dissociation of adsorbed MoO₂I₂ into adsorbed MoO₂I and I on Mo(111) by optB88-vdW//rev-vdW-DF2 (remark: the same calculation in rev-vdW-DF2 missed its lab check; a bond is so stretched that an adsorbate may be little more than its pieces; it probably has a faster way to split) → forward activation barrier from the adsorbed reactant 0.53 eV
decomposition of surface-bound IrH(PF₃)₄ to surface-bound Ir(PF₃)₄ and H on Ir(111) with 5.6 coadsorbed NH per nm², in-plane cell area 1.61 nm² by rev-vdW-DF2 (remark: this method missed its lab check on clean surfaces' barriers; the layer has a lower arrangement that the search missed; the search may have missed a lower arrangement of the layer) → forward activation barrier from the adsorbed reactant 0.54 eV, saddle-point energy with respect to the gaseous reactant -0.24 eV
the reaction BH3* → BH2* + H* on Rh(100) by r2SCAN+rVV10//rev-vdW-DF2 (remark: the same calculation in rev-vdW-DF2 missed its lab check) → forward activation barrier from the adsorbed reactant 0.01 eV, saddle-point energy with respect to the gaseous reactant -3.26 eV
reaction AlH3(N(CH3)3)* → AlH2(N(CH3)3)* + H* on Al/Cu-terminated θ-CuAl2(101) by rev-vdW-DF2 (remark: this method missed its lab check; a bond is so stretched that an adsorbate may be little more than its pieces; the path may not begin at the reactant's pose; it probably has a faster way to split) → forward activation barrier from the adsorbed reactant 0.22 eV
reaction Co(iPr-dad)2* → Co(iPr-dad)* + iPr-dad* on Si-terminated CoSi2(111) precovered with 16.1 Si per nm², 1.49 nm² cell, iPr-dad: 1,4-diisopropyl-1,4-diazabutadiene by RPBE//rev-vdW-DF2 (remark: the surface itself rearranges; only an estimate, as no saddle converged; the reactant is unbound in this method, so this means little) → forward activation barrier from the adsorbed reactant 2.00 eV
elementary step Ni(CH₂CHCH₂)₂* → Ni(CH₂CHCH₂)(CH₂CHCH)* + H* on NiAl(110) (Al/Ni termination, CH₃CH(CH₂)CH₃ precoverage 2.1 nm⁻²), in-plane cell area 0.94 nm² by RPBE//rev-vdW-DF2 (remark: the reactant is unbound in this method, so this means little) → forward activation barrier from the adsorbed reactant 0.26 eV
the reaction HCHO* → HCO* + H* on Al-terminated D023-ZrAl3(110) by RPBE//rev-vdW-DF2 → forward activation barrier from the adsorbed reactant 1.26 eV, saddle-point energy with respect to the gaseous reactant -0.08 eV
reaction CH₃OH* → CH₃O* + H* on Ru(101̄5) precovered with 2.2 TMM per nm², 1.35 nm² cell, tmm: trimethylenemethane by RPBE//rev-vdW-DF2 (remark: the layer rearranges into a lower form than its reference; the layer has a lower arrangement that the search missed; counts from the reactant's rearranged layer; the top may be too high, as its layer is in a higher form than the reactant's; the search may have missed a lower arrangement of the layer) → forward activation barrier from the adsorbed reactant 0.32 eV, reverse barrier referenced to the products adsorbed separately 1.10 eV